At the r2SCAN ΔSCF on r2SCAN+rVV10 geometries level, a surface Rh atom (bonded to 9 Rh, and to Al of the adsorbate; level with the adsorbate-free surface's top heavy atom) beside reacted AlCl3 (split into AlCl2 (on Rh) and Cl (on Rh)) on clean (111) surface of rhodium (coverage 1.01 × 10¹⁴ cm⁻²) (remark: its lab check passed, but had no case like this; other products may be lower) shows an EB(Rh 3d5/2) (EF = 0, calibrated to one experimental line) of 306.92 eV, a XPS chemical shift of Rh 3d5/2 from the substrate component of -0.30 eV, an initial-state part of BE(Rh 3d5/2) − BE(substrate Rh 3d5/2) of -0.49 eV and a final-state relaxation term in BE(Rh 3d5/2) − BE(substrate Rh 3d5/2) of 0.19 eV.